CaFCl (F-43m, cubic) was studied in HSE06@PBE, where its theoretical smallest direct gap equals 8.441 eV.
Within HSE, TiSi3O8 (C2) is found to have a theoretical smallest direct gap of 6.227 eV.
ScB2N3 (Cm, monoclinic) (+1.5% biaxial strain in the (001) plane, other dimensions held) was studied in GGA-PBE, where its theoretical smallest direct gap equals 0.853 eV.
Within mBJ, lutetium scandate (R3m, rhombohedral) (on the lattice of InScO3) is found to have a theoretical smallest direct gap of 4.922 eV.
ordered CdSn3S0.5Se2.5Te (Pm, monoclinic) (on the lattice of Sn6Ge2SSe5Te2) was studied in PW91, where its theoretical smallest direct gap equals 0.754 eV.
ordered Na0.5Li0.5AlO2 (C2/m, monoclinic) was studied in revPBE, where its theoretical smallest direct gap equals 5.840 eV.
KZn2BO3Cl2 (R32) (-1.6% biaxial strain in the (0001) plane) was studied in HSE06@PBE, where its theoretical smallest direct gap equals 6.111 eV.
ordered KTa0.5Nb0.5O3 (Fm-3m, cubic) (-2.4% biaxial strain in the (001) plane) was studied in vdW-DF, where its theoretical smallest direct gap equals 1.823 eV.
Within LDA, chromium(VI) oxide (Ama2, orthorhombic) (+2% uniaxial strain along [100]) is found to have a theoretical smallest direct gap of 1.889 eV. Experimentally, unstrained CrO3 (Ama2) has an optical gap of 2.0 eV (crystalline).
ordered GeS0.5Se0.25Te0.25 (Pm, monoclinic) (+2% biaxial strain in the (001) plane) was studied in GW (G0W0 from PBEsol), where its theoretical smallest direct gap equals 1.078 eV.
Within optB88-vdW, the strontium lead tin oxide SrPbSn2O6 (P4/mmm, tetragonal) is found to have a theoretical smallest direct gap of 1.997 eV.
Within GW (G0W0 from PBE), disilicon dinitride oxide (Cmc2_1, orthorhombic) (-3% biaxial strain in the (001) plane) is found to have a theoretical smallest direct gap of 7.649 eV.